Computed values

| compound | symmetry | case | method | remark | relative energy vs. the I41/amd polymorph [meV per atom] |
|---|---|---|---|---|---|
| Ir-Pt compound IrPt | R3̄m | - | rev-vdW-DF2 | doubtful: it includes the strain energy of another functional's geometry | 16.05 |
| CuCr2S4 | Fd-3m | started as Fd-3m | PET-OMat-S (machine-learned potential) | - | 0.270 |